Relaxed structures from a DFT study of these cases:
- N on Si's site with added H near the interface of SiO2 on Si(001) (model 2)
- N on Si's site near the interface of SiO2 on Si(001) (model 2)

They can include metastable forms and reference structures, such as a clean host or a free molecule. Learned potentials proposed many of the starting structures, and made any amorphous part.

A periodic cell (H6NO84Si166, charge +1), relaxed in r2SCAN:
257
Lattice="12.1738 0 0 0 12.1738 0 0.0833 -0.0539 29.9199" pbc="T T T"
H 12.108 8.213 0.058
Si 9.022 6.931 0.157
Si 4.105 5.282 0.641
Si 7.015 10.744 0.574
O 7.831 7.924 0.667
Si 0.926 0.416 0.834
O 8.589 5.563 0.909
Si 10.027 3.004 1.08
O 3.957 6.838 1.064
Si 11.131 7.754 1.062
H 3.528 1.241 1.162
Si 4.918 1.766 1.223
Si 12.161 4.084 1.217
O 2.046 11.438 1.158
Si 10.899 11.649 1.272
O 3.006 9.12 1.896
Si 7.321 8.836 1.955
Si 6.148 0.064 2.237
Si 8.726 4.601 2.231
Si 1.126 2.347 2.307
Si 4.748 3.784 2.346
Si 12.042 6.076 2.444
Si 3.565 7.668 2.416
Si 9.916 1.159 2.496
Si 10.987 9.65 2.464
Si 2.517 10.578 2.467
Si 6.736 4.292 3.543
Si 5.594 8.021 3.539
Si 9.037 9.195 3.639
Si 4.354 11.516 3.64
Si 7.932 0.672 3.66
Si 2.964 3.033 3.67
Si 1.797 6.691 3.684
Si 10.272 5.474 3.822
Si 0.634 10.23 3.832
Si 11.644 1.829 3.889
Si 6.139 6.143 4.918
Si 3.683 1.195 4.986
Si 7.313 2.498 5.006
Si 2.396 4.863 5.049
Si 4.949 9.739 5.048
Si 8.504 11.005 5.044
Si 9.653 7.364 5.065
Si 0.057 12.122 5.143
Si 10.973 3.676 5.172
Si 1.238 8.442 5.172
Si 4.294 5.501 6.319
Si 1.904 0.591 6.437
Si 5.492 1.853 6.37
Si 9.115 3.055 6.449
Si 7.87 6.723 6.428
Si 3.108 9.12 6.431
Si 6.72 10.376 6.439
Si 10.351 11.561 6.432
Si 0.625 4.298 6.497
Si 11.522 7.907 6.452
Si 4.895 3.689 7.735
Si 6.104 0.035 7.764
Si 9.75 1.218 7.795
Si 1.266 2.433 7.792
Si 8.512 4.898 7.794
Si 12.16 6.113 7.845
Si 3.698 7.292 7.764
Si 7.304 8.547 7.808
Si 10.969 9.751 7.81
Si 2.494 10.954 7.813
Si 7.924 0.606 9.142
Si 11.602 1.824 9.146
Si 3.089 3.071 9.142
Si 1.858 6.741 9.147
Si 6.695 4.286 9.155
Si 10.331 5.488 9.186
Si 5.481 7.926 9.165
Si 9.147 9.142 9.16
Si 0.635 10.374 9.171
Si 4.313 11.592 9.165
Si 3.692 1.241 10.526
Si 7.306 2.428 10.485
Si 10.978 3.645 10.507
Si 2.49 4.915 10.494
Si 6.123 6.128 10.539
Si 9.764 7.343 10.538
Si 1.268 8.56 10.544
Si 4.884 9.756 10.531
Si 8.529 10.961 10.522
Si 12.181 0.017 10.563
Si 9.135 3.001 11.832
Si 0.659 4.301 11.823
Si 1.874 0.611 11.901
Si 5.515 1.842 11.901
Si 4.303 5.515 11.901
Si 7.946 6.769 11.909
Si 11.603 7.954 11.892
Si 3.078 9.19 11.94
Si 6.718 10.325 11.883
Si 10.316 11.591 11.925
Si 8.605 4.875 13.111
Si 1.292 2.493 13.171
Si 0.094 6.122 13.213
Si 6.037 12.119 13.219
Si 9.63 1.224 13.312
Si 4.967 3.698 13.258
Si 3.76 7.372 13.281
Si 10.964 9.765 13.28
Si 7.369 8.598 13.352
Si 2.418 10.973 13.371
Si 11.611 1.835 14.434
Si 6.818 4.471 14.53
Si 10.41 5.444 14.466
Si 3.121 3.076 14.564
Si 1.927 6.763 14.588
Si 7.744 0.476 14.697
Si 5.551 7.965 14.737
Si 0.528 10.395 14.727
Si 4.271 11.569 14.714
Si 9.22 9.192 14.75
O 6.933 1.486 15.756
Si 11.058 3.614 15.792
Si 2.627 4.944 15.893
Si 9.623 7.141 15.864
Si 12.024 0.144 15.979
Si 3.576 1.248 15.972
Si 6.61 6.289 16.023
Si 1.019 8.45 16.046
Si 4.923 9.765 16.165
Si 8.535 11.012 16.182
Si 7.148 3.025 16.314
O 8.145 6.72 16.518
O 3.802 5.393 16.995
Si 0.724 4.342 17.054
Si 10.026 0.414 17.247
Si 9.361 2.799 17.203
Si 2.956 8.966 17.239
Si 1.695 0.704 17.276
Si 11.528 7.145 17.291
N 5.808 3.469 17.391
Si 6.758 10.275 17.603
Si 5.309 5.139 17.657
O 0.123 5.758 17.663
Si 4.683 2.216 17.795
H 2.136 11.652 18.037
Si 1.767 2.765 18.508
O 3.426 2.923 18.616
O 5.507 1.165 18.712
O 9.451 3.6 18.651
O 11.09 7.592 18.773
O 2.978 8.466 18.76
O 10.701 10.135 18.753
Si 5.915 11.832 19.127
Si 10.678 11.673 19.29
O 6.468 7.337 19.364
Si 7.221 8.774 19.473
Si 10.395 8.783 19.577
O 8.813 8.538 19.71
O 4.576 11.092 19.663
Si 5.497 6.147 19.923
O 12.155 12.02 19.887
O 1.152 3.013 19.992
O 8.343 1.849 20.235
Si 9.313 3.132 20.19
Si 3.01 8.056 20.364
O 6.949 11.891 20.374
O 4.083 6.836 20.464
O 9.604 11.736 20.515
O 10.771 2.656 20.685
H 6.684 9.42 20.684
O 2.436 11.887 20.841
O 1.511 7.737 20.87
Si 8.283 0.402 20.953
O 11.186 8.87 20.971
Si 3.745 10.947 21.039
O 8.635 4.275 21.103
Si 0.12 2.771 21.216
O 6.258 5.414 21.197
O 3.442 9.366 21.192
Si 0.886 12.12 21.241
Si 0.111 7.925 21.698
O 11.643 6.448 21.762
O 0.595 1.389 21.905
Si 7.344 4.536 22.068
O 0.148 3.943 22.295
O 0.556 10.997 22.31
O 4.603 11.384 22.321
H 8.228 0.466 22.413
O 6.648 3.14 22.54
Si 11.87 5.352 22.921
O 0.252 8.622 23.163
O 7.955 5.178 23.448
O 4.927 1.445 23.594
Si 12.189 10.179 23.576
O 10.549 5.293 23.817
O 0.917 5.894 23.802
O 10.646 10.63 23.795
Si 4.578 12.06 23.788
Si 6.053 2.539 23.938
O 3.097 11.856 24.405
Si 9.183 4.787 24.472
O 9.356 3.176 24.617
O 5.366 3.746 24.749
O 7.201 1.813 24.839
O 8.147 10.567 24.788
O 5.664 11.405 24.771
O 3.111 5.206 24.894
O 5.482 6.354 24.873
O 0.891 10.516 24.901
O 6.202 8.865 24.988
Si 9.662 11.064 25.011
O 9.572 0.52 25.121
Si 1.548 5.434 25.198
Si 4.636 5.049 25.335
Si 8.734 1.892 25.383
Si 6.683 10.344 25.417
Si 2.324 10.979 25.516
O 0.851 4.018 25.629
O 9.013 5.478 25.933
Si 5.898 7.556 25.869
O 3.213 9.698 25.94
O 1.289 6.644 26.242
O 10.254 10.23 26.257
O 2.848 2.506 26.384
Si 1.328 2.929 26.74
O 7.21 7.194 26.739
O 0.389 1.585 26.855
O 4.694 7.821 26.914
O 2.112 11.812 26.882
O 8.771 2.2 26.969
H 3.545 2.493 27.049
O 4.671 5.023 26.952
O 6.68 10.467 27.049
Si 8.156 5.981 27.219
Si 3.646 8.966 27.329
O 11.953 8.506 27.49
Si 1.027 7.44 27.627
Si 11.086 9.891 27.587
Si 0.859 0.254 27.69
O 7.23 4.724 27.684
O 11.987 11.211 27.875
O 5.342 2.841 28.034
Si 5.682 4.435 28.05
O 2.339 8.315 28.022
O 1.229 3.689 28.147
O 5.458 0.232 28.288
O 4.403 9.987 28.346
Si 5.81 10.811 28.402
O 9.265 0.152 28.498
Si 8.847 1.719 28.499
O 9.047 6.541 28.468
O 0.812 6.263 28.739
O 9.974 9.791 28.786
Si 5.819 1.635 29.021
O 1.252 0.756 29.183
O 7.414 1.817 29.23
Si 1.267 4.791 29.306
O 9.826 2.653 29.388
O 5.398 5.114 29.481
Si 9.368 11.106 29.6
O 2.81 4.81 29.83

A periodic cell (H6NO84Si166, charge -1), relaxed in r2SCAN:
257
Lattice="12.1738 0 0 0 12.1738 0 0.0833 -0.0539 29.9199" pbc="T T T"
H 12.098 8.203 0.052
Si 9.024 6.917 0.157
Si 4.106 5.264 0.65
Si 7.011 10.731 0.574
O 7.828 7.906 0.66
Si 0.921 0.401 0.836
O 8.594 5.544 0.902
H 3.521 1.228 1.149
Si 10.035 2.99 1.092
O 3.947 6.821 1.06
Si 11.132 7.738 1.064
O 2.042 11.419 1.146
Si 4.91 1.753 1.225
Si 12.171 4.068 1.22
Si 10.895 11.629 1.268
O 3.005 9.1 1.886
Si 7.319 8.816 1.954
Si 6.143 0.049 2.235
Si 8.729 4.587 2.231
Si 1.13 2.327 2.309
Si 4.747 3.765 2.353
Si 12.048 6.059 2.444
Si 3.563 7.651 2.417
Si 9.917 1.138 2.495
Si 10.984 9.632 2.463
Si 2.515 10.558 2.46
Si 6.742 4.269 3.543
Si 5.595 7.996 3.536
Si 9.036 9.17 3.636
Si 4.351 11.491 3.637
Si 7.931 0.649 3.658
Si 2.968 3.005 3.676
Si 1.802 6.666 3.686
Si 10.277 5.454 3.82
Si 0.636 10.207 3.827
Si 11.647 1.804 3.889
Si 6.142 6.117 4.918
Si 3.688 1.166 4.99
Si 7.318 2.473 5.007
Si 4.953 9.713 5.045
Si 8.504 10.979 5.039
Si 2.399 4.834 5.051
Si 9.655 7.338 5.064
Si 0.061 12.095 5.14
Si 10.979 3.652 5.169
Si 1.24 8.418 5.169
Si 4.299 5.465 6.32
Si 1.908 0.557 6.437
Si 5.501 1.82 6.373
Si 9.124 3.026 6.447
Si 7.875 6.69 6.427
Si 11.527 7.876 6.449
Si 3.114 9.085 6.427
Si 6.725 10.345 6.438
Si 10.354 11.529 6.424
Si 0.631 4.261 6.498
Si 4.899 3.651 7.74
Si 6.119 0.001 7.767
Si 9.761 1.186 7.787
Si 1.27 2.394 7.797
Si 8.52 4.864 7.794
Si 12.168 6.078 7.84
Si 3.701 7.255 7.761
Si 7.31 8.513 7.805
Si 10.973 9.72 7.802
Si 2.502 10.917 7.807
Si 7.946 0.572 9.141
Si 3.093 3.027 9.148
Si 1.862 6.701 9.147
Si 11.607 1.774 9.152
Si 6.706 4.241 9.155
Si 10.345 5.449 9.181
Si 5.488 7.881 9.157
Si 9.157 9.102 9.155
Si 0.642 10.334 9.161
Si 4.322 11.554 9.157
Si 3.703 1.191 10.531
Si 7.315 2.382 10.493
Si 10.978 3.598 10.503
Si 2.489 4.872 10.495
Si 6.132 6.081 10.531
Si 9.781 7.302 10.531
Si 1.267 8.525 10.537
Si 4.89 9.713 10.513
Si 8.561 10.927 10.516
Si 0.033 12.139 10.569
Si 9.142 2.96 11.841
Si 0.651 4.245 11.822
Si 6.734 10.296 11.843
Si 1.896 0.557 11.92
Si 5.525 1.783 11.909
Si 4.313 5.465 11.891
Si 7.967 6.718 11.891
Si 11.614 7.905 11.901
Si 3.076 9.158 11.919
Si 10.363 11.507 11.938
Si 8.582 4.83 13.131
Si 1.319 2.451 13.176
Si 0.083 6.059 13.209
Si 3.749 7.333 13.232
Si 6.036 12.045 13.221
Si 9.679 1.157 13.279
Si 4.966 3.643 13.254
Si 7.404 8.573 13.284
Si 11.016 9.69 13.345
Si 2.445 10.92 13.395
Si 11.644 1.763 14.425
Si 10.392 5.396 14.486
Si 1.93 6.684 14.547
Si 7.81 0.379 14.631
Si 3.139 3.029 14.588
Si 6.798 4.384 14.555
Si 5.566 8.008 14.611
Si 9.215 9.114 14.763
Si 0.609 10.275 14.807
Si 4.287 11.502 14.765
O 7.048 1.411 15.653
Si 11.131 3.567 15.769
Si 2.782 4.957 15.898
Si 6.454 6.267 15.899
Si 9.533 7.063 15.917
Si 12.072 0.074 15.977
Si 3.619 1.216 15.992
Si 1.212 8.311 16.103
Si 4.868 9.639 16.175
Si 8.543 10.954 16.182
Si 7.155 2.921 16.332
O 7.995 6.657 16.484
Si 0.816 4.335 17.004
Si 10.055 0.382 17.204
Si 9.4 2.767 17.157
Si 1.726 0.681 17.276
Si 4.502 6.013 17.312
Si 11.577 7.111 17.256
N 5.947 3.309 17.393
Si 3.301 8.209 17.364
O 0.098 5.681 17.634
Si 6.714 10.242 17.571
Si 4.743 2.259 17.8
H 2.144 11.672 18.086
Si 1.786 2.748 18.458
O 3.419 2.946 18.564
O 9.475 3.569 18.616
O 10.724 10.13 18.739
O 5.283 1.076 18.803
O 11.263 7.612 18.764
O 4.704 5.594 18.915
O 2.993 8.511 18.966
Si 5.839 11.786 19.124
Si 10.68 11.671 19.259
Si 7.275 8.779 19.449
O 6.412 7.401 19.515
O 8.866 8.405 19.518
Si 10.435 8.75 19.513
O 4.585 10.953 19.752
O 1.102 2.987 19.932
O 12.142 12.036 19.894
O 8.329 1.864 20.243
Si 9.268 3.163 20.157
Si 5.361 6.366 20.189
O 6.933 11.896 20.325
O 9.59 11.738 20.475
Si 2.946 8.194 20.552
O 10.717 2.761 20.745
H 6.956 9.489 20.702
Si 8.262 0.396 20.906
O 4.118 7.126 20.935
O 2.448 12.067 20.861
O 8.539 4.315 21.033
O 1.454 7.737 20.99
O 11.11 8.878 20.973
Si 3.69 11.04 21.083
Si 0.877 0.016 21.233
Si 0.096 2.817 21.178
O 6.169 5.469 21.309
O 3.174 9.55 21.399
Si 12.205 7.958 21.732
O 11.546 6.488 21.819
O 0.518 1.438 21.912
Si 7.306 4.569 22.063
O 0.217 4.005 22.247
O 0.585 11.046 22.308
O 4.606 11.494 22.331
H 8.205 0.435 22.372
O 6.64 3.167 22.576
Si 11.875 5.366 22.916
O 0.154 8.674 23.195
O 7.979 5.193 23.433
Si 12.176 10.245 23.561
O 4.889 1.508 23.674
O 0.914 5.927 23.808
O 10.642 10.732 23.785
Si 4.566 12.113 23.809
O 10.586 5.235 23.855
Si 6.049 2.573 23.969
O 3.089 11.884 24.431
Si 9.185 4.788 24.466
O 9.332 3.179 24.642
O 5.398 3.787 24.803
O 8.14 10.593 24.787
O 5.651 11.438 24.788
O 7.182 1.818 24.87
O 3.114 5.22 24.901
O 5.478 6.384 24.895
O 0.873 10.556 24.904
O 6.198 8.893 24.99
Si 9.654 11.092 25.012
O 9.557 0.538 25.183
Si 1.548 5.448 25.191
Si 8.71 1.907 25.412
Si 4.635 5.079 25.356
Si 6.675 10.375 25.413
Si 2.31 10.993 25.518
O 0.861 4.026 25.622
O 9.008 5.497 25.924
Si 5.903 7.59 25.879
O 3.191 9.702 25.939
O 10.252 10.215 26.232
O 1.296 6.646 26.254
O 2.852 2.507 26.392
Si 1.33 2.936 26.733
O 7.219 7.226 26.744
O 0.392 1.591 26.848
O 4.703 7.855 26.931
O 2.108 11.808 26.899
O 8.746 2.226 26.997
O 4.651 5.053 26.978
O 6.68 10.477 27.049
H 3.551 2.513 27.055
Si 8.156 5.998 27.21
Si 3.638 8.989 27.331
O 11.956 8.511 27.493
Si 1.031 7.444 27.634
Si 11.078 9.893 27.57
Si 0.849 0.258 27.689
O 7.218 4.749 27.672
O 11.965 11.223 27.858
O 5.348 2.853 28.033
O 2.341 8.324 28.031
O 1.22 3.696 28.14
Si 5.678 4.449 28.054
O 5.476 0.248 28.284
O 4.39 10.021 28.341
Si 5.811 10.824 28.401
O 9.242 0.155 28.504
Si 8.839 1.726 28.517
O 9.051 6.538 28.465
O 0.824 6.266 28.748
O 9.962 9.792 28.765
Si 5.82 1.649 29.029
O 1.235 0.753 29.185
O 7.412 1.839 29.26
Si 1.27 4.786 29.309
O 9.838 2.645 29.396
O 5.408 5.106 29.497
Si 9.36 11.099 29.596
O 2.82 4.789 29.818

A periodic cell (H6NO84Si166, charge +1), relaxed in HSE06:
257
Lattice="12.1738 0 0 0 12.1738 0 0.0833 -0.0539 29.9199" pbc="T T T"
H 12.086 8.191 0.077
Si 9.013 6.922 0.188
Si 7.024 10.738 0.578
Si 4.111 5.271 0.665
O 7.822 7.909 0.696
Si 0.929 0.406 0.855
O 8.591 5.552 0.935
Si 10.035 2.998 1.108
O 3.961 6.821 1.095
Si 11.119 7.741 1.091
H 3.531 1.227 1.2
Si 4.921 1.752 1.248
Si 12.166 4.081 1.241
O 2.049 11.433 1.185
Si 10.906 11.636 1.294
O 3.003 9.105 1.916
Si 7.317 8.832 1.972
Si 6.157 0.05 2.248
Si 1.128 2.338 2.319
Si 8.732 4.591 2.254
Si 4.754 3.769 2.365
Si 3.564 7.658 2.437
Si 9.923 1.146 2.513
Si 12.038 6.067 2.469
Si 10.987 9.638 2.486
Si 2.521 10.563 2.483
Si 6.742 4.274 3.559
Si 5.596 8.012 3.552
Si 4.363 11.497 3.648
Si 7.937 0.657 3.671
Si 2.968 3.013 3.679
Si 1.797 6.676 3.699
Si 9.035 9.185 3.652
Si 10.273 5.461 3.841
Si 0.637 10.213 3.845
Si 11.65 1.815 3.9
Si 6.142 6.128 4.923
Si 3.688 1.174 4.989
Si 7.315 2.479 5.016
Si 2.396 4.841 5.053
Si 9.651 7.352 5.072
Si 4.954 9.723 5.06
Si 8.505 10.992 5.053
Si 0.059 12.105 5.147
Si 10.975 3.659 5.18
Si 1.239 8.424 5.182
Si 4.296 5.477 6.316
Si 1.909 0.567 6.436
Si 5.494 1.83 6.373
Si 7.872 6.704 6.433
Si 3.111 9.096 6.433
Si 6.726 10.354 6.448
Si 10.355 11.543 6.433
Si 9.118 3.035 6.454
Si 0.627 4.275 6.499
Si 11.521 7.887 6.454
Si 4.893 3.666 7.732
Si 6.105 0.011 7.763
Si 9.755 1.198 7.794
Si 1.269 2.406 7.786
Si 8.514 4.876 7.793
Si 12.158 6.09 7.84
Si 3.698 7.264 7.759
Si 7.31 8.522 7.814
Si 10.971 9.732 7.805
Si 2.493 10.927 7.808
Si 7.929 0.58 9.132
Si 11.609 1.797 9.142
Si 3.087 3.045 9.135
Si 6.696 4.259 9.146
Si 1.856 6.713 9.136
Si 10.335 5.462 9.182
Si 5.482 7.893 9.155
Si 9.161 9.114 9.159
Si 0.634 10.348 9.164
Si 4.311 11.561 9.153
Si 3.685 1.206 10.507
Si 7.306 2.399 10.469
Si 10.988 3.619 10.497
Si 2.482 4.888 10.483
Si 6.126 6.096 10.528
Si 9.783 7.314 10.538
Si 1.258 8.529 10.528
Si 4.879 9.721 10.51
Si 8.536 10.935 10.506
Si 12.184 -0.012 10.556
Si 9.143 2.963 11.803
Si 0.658 4.277 11.826
Si 6.718 10.29 11.846
Si 1.875 0.585 11.894
Si 5.509 1.799 11.869
Si 4.299 5.48 11.879
Si 7.955 6.744 11.888
Si 11.623 7.907 11.908
Si 3.065 9.157 11.907
Si 10.322 11.55 11.914
Si 8.635 4.846 13.066
Si 1.293 2.468 13.165
Si 4.944 3.646 13.216
Si 3.744 7.343 13.241
Si 6.03 12.072 13.18
Si 9.639 1.189 13.283
Si 0.129 6.084 13.254
Si 7.373 8.576 13.318
Si 10.957 9.719 13.275
Si 2.408 10.93 13.34
Si 11.607 1.809 14.419
Si 6.819 4.428 14.431
Si 10.414 5.398 14.467
Si 7.755 0.417 14.636
Si 3.115 3.056 14.562
Si 2 6.693 14.636
Si 5.53 7.967 14.666
Si 9.206 9.139 14.744
Si 0.525 10.354 14.706
Si 4.261 11.517 14.672
O 6.947 1.444 15.664
Si 11.11 3.589 15.8
Si 12.002 0.101 15.945
Si 3.533 1.177 15.918
Si 6.534 6.244 15.887
Si 9.564 7.074 15.86
Si 2.865 4.928 15.979
Si 1.016 8.405 16.021
Si 4.903 9.727 16.138
Si 7.143 2.983 16.202
Si 8.514 10.969 16.154
O 8.057 6.646 16.456
Si 0.838 4.339 17.016
Si 10.004 0.375 17.207
Si 1.667 0.653 17.245
Si 9.346 2.767 17.163
N 5.741 3.399 17.185
Si 5.073 5.009 17.301
Si 11.522 7.101 17.257
Si 2.928 8.954 17.259
O 0.157 5.729 17.596
Si 6.728 10.245 17.581
Si 4.675 2.141 17.698
H 2.107 11.579 17.978
Si 1.776 2.712 18.474
O 3.433 2.842 18.539
O 5.587 1.167 18.61
O 9.325 3.547 18.617
O 11.156 7.576 18.75
O 10.711 10.109 18.729
O 2.987 8.474 18.784
O 4.941 5.354 18.901
Si 5.92 11.838 19.09
Si 10.668 11.648 19.252
O 6.417 7.363 19.414
Si 7.234 8.764 19.442
Si 10.401 8.746 19.531
O 8.823 8.462 19.583
O 4.544 11.195 19.654
O 12.135 12.03 19.85
O 1.17 2.969 19.96
Si 5.427 6.3 20.131
Si 9.263 3.183 20.187
O 6.964 11.904 20.319
O 8.384 1.856 20.367
Si 2.961 8.18 20.42
O 9.601 11.713 20.477
O 10.77 2.862 20.645
O 4.085 7.049 20.696
H 6.798 9.459 20.667
O 2.405 12.063 20.834
O 1.468 7.805 20.879
Si 8.293 0.366 20.962
O 8.54 4.341 21.045
O 11.117 8.85 20.961
Si 3.694 11.099 21.023
Si 0.838 0.01 21.216
Si 0.113 2.837 21.181
O 3.3 9.546 21.181
O 6.215 5.533 21.339
Si 0.07 7.959 21.708
O 11.643 6.471 21.799
O 0.457 1.426 21.883
Si 7.329 4.6 22.104
O 0.239 3.996 22.267
O 0.557 11.035 22.274
O 4.576 11.492 22.297
H 8.213 0.325 22.421
O 6.637 3.206 22.576
Si 11.911 5.367 22.936
O 0.215 8.676 23.156
O 8.011 5.199 23.465
O 4.94 1.491 23.63
Si 12.199 10.239 23.559
O 10.598 5.26 23.836
O 0.94 5.92 23.831
O 10.667 10.704 23.801
Si 4.596 12.105 23.79
Si 6.063 2.584 23.969
O 3.136 11.889 24.439
Si 9.222 4.799 24.5
O 9.377 3.192 24.668
O 5.705 11.41 24.713
O 5.375 3.775 24.795
O 8.176 10.572 24.807
O 7.216 1.851 24.852
O 3.122 5.231 24.935
O 5.49 6.375 24.894
O 0.924 10.559 24.866
O 6.23 8.877 24.99
Si 9.682 11.088 25.029
O 9.569 0.538 25.157
Si 1.558 5.448 25.227
Si 8.739 1.912 25.418
Si 4.646 5.078 25.37
Si 6.7 10.361 25.407
Si 2.34 11.005 25.522
O 0.869 4.029 25.649
Si 5.921 7.579 25.881
O 9.041 5.502 25.954
O 3.214 9.719 25.954
O 1.281 6.648 26.275
O 10.291 10.238 26.255
O 2.85 2.516 26.434
O 7.231 7.21 26.746
Si 1.331 2.945 26.77
O 0.395 1.603 26.888
O 4.718 7.857 26.919
O 2.105 11.826 26.887
O 8.763 2.202 27.005
O 4.688 5.051 26.984
O 6.667 10.5 27.035
H 3.549 2.529 27.094
Si 8.171 5.998 27.236
Si 3.658 8.987 27.336
O 11.974 8.524 27.521
Si 11.1 9.904 27.599
Si 0.864 0.265 27.71
O 7.237 4.748 27.698
Si 1.041 7.452 27.654
O 11.99 11.227 27.89
O 2.361 8.322 28.028
O 5.354 2.858 28.062
Si 5.696 4.45 28.074
O 1.218 3.716 28.168
O 5.465 0.248 28.306
O 4.412 10.006 28.355
Si 5.817 10.829 28.403
O 9.267 0.163 28.536
Si 8.846 1.724 28.533
O 9.047 6.547 28.496
O 0.839 6.285 28.776
O 9.979 9.805 28.786
Si 5.822 1.646 29.044
O 1.258 0.747 29.207
O 7.413 1.821 29.262
Si 1.274 4.804 29.335
O 9.824 2.656 29.42
O 5.405 5.112 29.51
Si 9.378 11.106 29.619
O 2.814 4.8 29.861
